First-principles data

Calculations on CF adsorbed on bare NiAl(110) (coverage 1.08 per nm², reacted: split into C (on Al and Ni) and F (on Al), 1 C-F bond opened) with RPBE (remark: the same calculation in r2SCAN+rVV10 missed its lab check; other products may be lower) yield a reactive adsorption energy from the gas (negative if exothermic) of -4.92 eV.

Calculations on Ag_C in C in Fd-3m (charge q = 0, 2S = 3, n_def = 1×10²⁰ cm⁻³, T = 300 K, BTE-RTA) with r²SCAN + T-matrix and Boltzmann transport (remark: this method missed its lab check; leaves out scattering by the defect's spin or reorientation) yield a phonon frequency (below which 50% of the heat is carried) of 12 THz and a phonon mean free path (below which 50% of the heat is carried) of 170 nm.